Simulation summary

Within r2SCAN, Sc$_2$CoInC in P4/mmm, tetragonal is found to have a mean spins with what they induce (Co) of 2.03 μB.
Li$_2$GdIO$_6$ in R$\bar{3}$, rhombohedral was studied in r2SCAN, where its mean spins with what they induce (Gd) equals 7 μB.
Within r2SCAN, TaV$_2$Ga in P4/mmm, tetragonal (remark: With all its spins parallel, the crystal lies 76 meV per spin above this order in r2SCAN, which is far less than in the model. So its spins don't follow the model, and none of these values can be relied on) is found to have a mean spins with what they induce (V) of 1.56 μB.
Within r2SCAN, Sr$_3$Co$_2$O$_5$Cl$_2$ in Imm2, orthorhombic is found to have a mean spins with what they induce (Co) of 3.4 μB.
AgHg$_3$Cl$_8$ in P$\bar{1}$, triclinic was studied in r²SCAN+rVV10, where its mean spins with what they induce (Ag) equals 1 μB.
Within r²SCAN+U, K$_2$CoF$_4$ (potassium tetrafluorocobaltate(II)) in C2/m, monoclinic is found to have a mean spins with what they induce (Co) of 3 μB.
Within r²SCAN+U, Mg$_3$Cr$_2$O$_8$ in C222$_1$, orthorhombic is found to have a mean spins with what they induce (Cr) of 1 μB.
C4H6CuO6 in P21/c was studied in r²SCAN+rVV10, where its mean spins with what they induce (Cu) equals 1 μB.
Within r2SCAN, SrLaFeO$_4$ in I4mm, tetragonal is found to have a mean spins with what they induce (Fe) of 4.72 μB.
Li$_2$MnCl$_6$ in P2$_1$/c, monoclinic was studied in r²SCAN+U, where its mean spins with what they induce (Mn) equals 3 μB.
Cu$_2$MnPaO$_6$ in P1, triclinic was studied in r2SCAN, where its mean spins with what they induce (Mn) equals 3.92 μB.
Within r²SCAN+U, RbCeMnO$_4$ in Imma, orthorhombic is found to have a mean spins with what they induce (Mn) of 4 μB.
Mg$_3$VO$_4$ in Cmmm, orthorhombic was studied in r2SCAN, where its mean spins with what they induce (V) equals 2.87 μB.
Within r²SCAN+U+rVV10, MgCoCl4 in P2/m is found to have a mean spins with what they induce (Co) of 3 μB.
MgNiGa4O8 in R3m was studied in r²SCAN+U, where its mean spins with what they induce (Ni) equals 2 μB.
CsEuInTe$_3$ in Cmcm, orthorhombic was studied in r²SCAN+U, where its mean spins with what they induce (Eu) equals 6.96 μB.
Y$_2$Fe$_3$CoSi$_4$ in P$\bar{4}$m2, tetragonal was studied in r2SCAN, where its mean spins with what they induce (Co) equals 0.32 μB.
Within r2SCAN, Ba2CrNbO6 in P63/mmc is found to have a mean spins with what they induce (Cr) of 2.89 μB.
Within r²SCAN+rVV10, tetragonal Cs3IrCl7 in P4/mbm is found to have a mean spins with what they induce (Ir) of 1 μB.
AgCrSnSe$_2$S$_2$ in Imm2, orthorhombic was studied in r2SCAN, where its mean spins with what they induce (Cr) equals 3 μB.
Cs$_2$CdVBr$_6$ in Fm$\bar{3}$m, cubic was studied in r²SCAN+U+rVV10, where its mean spins with what they induce (V) equals 3 μB.
Within r2SCAN, AgPdTeO$_6$ in P$\bar{3}$1c, trigonal is found to have a mean spins with what they induce (Ag) of 0.99 μB.
Within r2SCAN, TlVF$_2$ in R$\bar{3}$m, rhombohedral is found to have a mean spins with what they induce (V) of 2.97 μB.
Within r2SCAN, CaCo$_2$GeP in I4mm, tetragonal (remark: With all its spins parallel, the crystal lies 2.9 meV per spin above this order in r2SCAN, which is far less than in the model. So its spins don't follow the model, and none of these values can be relied on) is found to have a mean spins with what they induce (Co) of 0.55 μB.
Within r²SCAN+U, LaNiF$_5$ in C2/c, monoclinic is found to have a mean spins with what they induce (Ni) of 2 μB.
Within r2SCAN, ScTi2Se4 in C2/m is found to have a mean spins with what they induce (Ti) of 1.29 μB.
ScFe3C in Pm-3m was studied in r2SCAN (remark: With all its spins parallel, the crystal lies 20 meV per spin above this order in r2SCAN, which is far more than in the model. So its spins don't follow the model, and none of these values can be relied on), where its mean spins with what they induce (Fe) equals 1.64 μB.
Mn$_2$PtI$_8$ in C2/m, monoclinic was studied in r²SCAN+U+rVV10, where its mean spins with what they induce (Mn) equals 5 μB.
Within r²SCAN+U, CaFeTeO$_6$ in P$\bar{3}$1c, trigonal is found to have a mean spins with what they induce (Fe) of 4 μB.
Sr$_2$YWO$_6$ in C2/m, monoclinic was studied in r²SCAN+U, where its mean spins with what they induce (W) equals 1 μB.
VRhAs in Pnma, orthorhombic was studied in r2SCAN, where its mean spins with what they induce (V) equals 2.1 μB.
Tl3Mn2Cl7 in I4/mmm was studied in r²SCAN+U+rVV10, where its mean spins with what they induce (Mn) equals 5 μB.